crystal	system	method	remark	¹⁷⁷Hf Fermi contact hyperfine interaction [MHz]	axial part (A∥ − A_iso)/2 of the ¹⁷⁷Hf hyperfine tensor [MHz]
baddeleyite-type HfO2	defect pair of lutetium on the hafnium site and niobium on the hafnium site, charge -1, spin 1/2, about C1 symmetry, nucleus: Hf with 7 O at 2.06 to 2.25 Å, 3.44 Å from the atom with the most spin	HSE06 hybrid DFT	hardly checked against measurements for such a metal; the isotropic part lacks core polarization	7.59	-0.17